First-principles data

Formula & Symmetry & Case & Functional & Remark & net reaction energy per atom removed [eV] \\
\hline
non-crystalline HfO$_{2}$ with 6.7 F atoms per square nanometre & - & reaction Hf* + 4 F* + 3 SiCl4(g) → Hf vacancy + HfFCl3(g) + 3 SiFCl3(g) at a top Hf atom (originally bonded to 5 F and 1 O), simulation cell with a 1.19 nm² cross-section parallel to the surface & RPBE//r2SCAN+rVV10 & r2SCAN+rVV10 missed its lab check on which materials etch; one patch of a glass that a learned potential made; the surface is metastable, as it has a lower form & 0.79 \\
AlF$_{3}$/α-AlF$_{3}$(01-12) with one AlF$_{3}$ unit added & - & reaction Al* + 3 F* + HCOOH(g) → AlF2(HCOO)(g) + HF(g) at the added Al atom (originally bonded to 5 F), simulation cell with a 1.92 nm² cross-section parallel to the surface & ωB97M-V//r2SCAN+rVV10 & r2SCAN+rVV10 missed its lab check on which materials etch & 2.98 \\
bare amorphous Al$_{2}$O$_{3}$ surface & - & reaction Al* + 3 HCl(g) + PMe3(g) → Al vacancy holding 3 H + AlCl3(PMe3)(g) at a top Al atom (originally bonded to 3 O), simulation cell with a 1.11 nm² cross-section parallel to the surface & RPBE//r2SCAN+rVV10 & not checked against measurements; one patch of a glass that a learned potential made & -3.04 \\
HfF$_{4}$(100) with a single HfF$_{4}$ unit added & - & reaction Hf* + 4 F* + HCl(g) → HfF3Cl(g) + HF(g) at the added Hf atom (originally bonded to 6 F), simulation cell with a 1.52 nm² cross-section parallel to the surface & RPBE//r2SCAN+rVV10 & r2SCAN+rVV10 missed its lab check on which materials etch & 0.09 \\
periodic bulk crystal of ZrF$_{4}$ & C2/c & etch reaction ZrF4(s) + 2 pyridine(g) → ZrF4(py)2(g) (py = pyridine) & r2SCAN+rVV10 & - & 0.44 \\
β-ZrF$_{4}$(100) with one ZrF$_{4}$ adunit & - & reaction Zr* + 4 F* + CH4(g) → ZrF3(CH3)(g) + HF(g) at the added Zr atom (originally bonded to 6 F), simulation cell with a 1.54 nm² cross-section parallel to the surface & rev-vdW-DF2//r2SCAN+rVV10 & r2SCAN+rVV10 missed its lab check on which materials etch & 3.67 \\
InF$_{3}$ (01-12) & - & reaction In* + 3 F* + 3 CH4(g) → In vacancy + In(CH3)3(g) + 3 HF(g) at a top In atom (originally bonded to 6 F), simulation cell with a 1.17 nm² cross-section parallel to the surface & HSE06-D3(BJ)//r2SCAN+rVV10 & r2SCAN+rVV10 missed its lab check on which materials etch & 7.16 \\
LaF$_{3}$ (0001) & - & reaction La* + 3 F* + 2 CH3COOH(g) → La vacancy + LaF(CH3COO)2(g) + 2 HF(g) at a top La atom (originally bonded to 9 F), simulation cell with a 1.33 nm² cross-section parallel to the surface & rev-vdW-DF2//r2SCAN+rVV10 & r2SCAN+rVV10 missed its lab check on which materials etch & 5.11 \\
GaF$_{3}$ in the amorphous phase & - & reaction Ga* + 3 F* + CH4(g) → Ga vacancy + GaF2(CH3)(g) + HF(g) at a top Ga atom (originally bonded to 5 F), simulation cell with a 1.39 nm² cross-section parallel to the surface & ωB97M-V//r2SCAN+rVV10 & r2SCAN+rVV10 missed its lab check on which materials etch; one site of one small amorphous model & 3.46 \\